{"compound": "Mg3ZrIr4", "space_group": "P4/mmm", "method": "r2SCAN meta-GGA", "theoretical SOC-corrected band gap [eV]": 0.00}
{"compound": "Cr3MnAl2", "space_group": "P4mm", "method": "r2SCAN meta-GGA", "real permittivity ε′ at 633 nm": 9.3, "absorptive part ε2 of the complex permittivity for 633 nm light": 22}